First-principles data

crystal & system & theory & average nearest-neighbor distance ⟨d_NN⟩ [angstrom] & thickness d from the bottommost to the topmost atom [angstrom] & separation between a replacement atom and the closest atom in the rest of the thin film [angstrom] \\
\hline
Zn₂Ni₂Ge & film with its surfaces parallel to the (101̄0) planes, approximately 14 Å thick, indexed in the ordered unit cell, with Co on the outermost Ni sites & PBEsol & 2.376 & 12.27 & 2.232 \\